DFT results

## amorphous SiO₂ with 4.1 OH/nm², reaction O-H* + O-SiMe2Cl* → (O)2SiMe2* + HCl (later ligand exchange; following O-H* + SiMe2Cl2 → O-SiMe2Cl* + HCl; the grafted Si is bonded to one O of the surface), 1.45 nm² surface cell
RPBE//r²SCAN+rVV10 results
remark: r2SCAN+rVV10 missed its lab check on barriers; one patch of a glass that a learned potential made
forward activation energy: 1.35 eV
reverse barrier from the adsorbed products: 1.10 eV

## (0001) surface of α-Al₂O₃, hydroxylated with 15.3 bridging OH per nm², reaction O-H* + SiMeCl3 → O-SiMeCl2* + HCl (first ligand exchange), 1.37 nm² supercell
HSE06-D3(BJ)//r²SCAN+rVV10 results
remark: r2SCAN+rVV10 missed its lab check on barriers
E_a (from the adsorbed state): 1.00 eV
ΔE‡ relative to separated reactants: 0.37 eV
overall energy barrier including desorption (largest rise from any state to a subsequent one): 1.00 eV

## GaN(0001), with OH on three in four of the top Ga atoms and H₂O on the rest, reaction O-H* + Ti(NMe2)4 → O-Ti(NMe2)3* + HNMe2 (first ligand exchange), 1.05 nm² surface cell
RPBE//r²SCAN+rVV10 results
remark: r2SCAN+rVV10 missed its lab check on barriers; a higher saddle may lie on the way; other bonds change too; the polar slab has an unscreened field; the saddle covers only a later part of the step; the saddle may be that of another motion
ΔE‡ (largest minimum-to-saddle-point energy rise): 0.43 eV
apparent activation energy (TS relative to the separated reactants): 1.11 eV

## β-Si₃N₄(0001) with a mixed termination of 6.0 NH₂ nm⁻² and 6.0 NH nm⁻², etch step (*N)SiF3 + Cl2(g) → *NCl + SiClF3(g) (Cl2 breaking the last Si-N back bond; once the site has reacted with 2 HF; the site also has a dative bond), 1.50 nm² surface cell
rev-vdW-DF2//r²SCAN+rVV10 results
remark: r2SCAN+rVV10 missed its lab check on barriers; a higher saddle may lie on the way; a lower path may exist; other bonds change too; the reference surface relaxed to a lower form
energy barrier from the adsorbed reactants to the transition state: 1.07 eV
E(TS) − E(separated reactants): 0.70 eV
overall energy barrier (largest increase from any state to a subsequent one, including desorption): 1.07 eV

## H-saturated Si(100)-2×1 (two H per dimer, one on each Si), reaction Si-H* + SiH2(NMe2)2 → Si-SiH2(NMe2)* + HNMe2 (ligand exchange on a hydrogen-ended surface), 1.18 nm² supercell
r²SCAN+rVV10 results
remark: not checked against measurements; a higher saddle may lie on the way
E_a (from the adsorbed state): 1.01 eV
ΔE‡ relative to separated reactants: 0.50 eV
E_a,rev from an intermediate: 0.40 eV

## bare InAs(110), etch step *InBr2 + Br2(g) → *InBr2-Br + Br (on 1 As), where Br is shared with In (Br2 splitting its Br-Br bond; once the site has reacted with 2 Br2), 1.57 nm² cell
RPBE//r²SCAN+rVV10 results
remark: not checked against measurements; a higher saddle may lie on the way; a lower path may exist; the saddle covers only a later part of the step; the saddle may be that of another motion
barrier height measured from the initial state of the reaction path: 0.54 eV
energy of the transition state relative to the isolated reactants: -0.19 eV

## Ge(001)-(2×1) with all other surface sites capped by H, reaction SiCl3* + H* → SiCl2* + HCl(g) (elimination from an adsorbed fragment; the group's Cl leaves with the other site's H, and its Si atom bonds to that site) at the two atoms of one dimer (Ge-SiCl3 and Ge-H), 2.56 nm² surface cell
r²SCAN+rVV10 results
remark: not checked against measurements
forward activation energy: 2.80 eV
reverse barrier from the adsorbed products: 0.94 eV

## Si₀.₅Ge₀.₅(100) (2×1) reconstruction with one F on each atom of the dimers, etch step F(g) → F (on its neighbour Si), with the surface's Si-Si parted (the first reaction of F• near the Ge-Si back bond of (*Ge)(*Si)(*SiF)GeF), near the site: one Si atom starts bonded to Si at 2.34, Si at 2.37, Si at 2.37, Ge at 2.40 Å, 1.22 nm² cell
r²SCAN+rVV10 results
remark: this method missed its lab check on barriers; a barrierless path may exist; a lower path may exist; another bond may react more easily; one random arrangement of the alloy; semilocal DFT tends to lower or remove radicals' barriers; the etchant has already bound at the start; the saddle may be that of another motion
barrier height measured from the initial state of the reaction path: 0.60 eV
energy of the transition state relative to the isolated reactants: -2.69 eV

## clean InN(0001)-(2×2) with In adatoms, reaction N2H4(g) → NH2* + NH2* (dissociative adsorption; NH2 goes to the In rest atom and NH2 to the In adatom) at an adatom and the nearest rest atom (bare In and bare In), 1.30 nm² surface cell
r²SCAN+rVV10 results
remark: this method missed its lab check on barriers; a structure isn't fully relaxed
activation barrier from the adsorbed state: 1.06 eV
apparent activation energy (TS relative to the separated reactants): -0.85 eV
reverse barrier height E_b,rev: 2.89 eV

## hydroxylated (1̄11) surface of monoclinic HfO₂, bearing 2.3 terminal and 2.3 bridging OH groups per square nanometre, reaction O-Ti(OiPr)3* + H2O → O-Ti(OH)(OiPr)2* + iPrOH (co-reactant's ligand exchange; following O-H* + Ti(OiPr)4 → O-Ti(OiPr)3* + iPrOH; the grafted Ti is bonded to two O of the surface), 1.31 nm² surface cell
RPBE//r²SCAN+rVV10 results
remark: r2SCAN+rVV10 missed its lab check on barriers; the barrier may be largely the molecule's release from another site
activation barrier from the adsorbed state: 1.66 eV
apparent activation energy (TS relative to the separated reactants): 1.09 eV
reverse barrier from the adsorbed products: 0.20 eV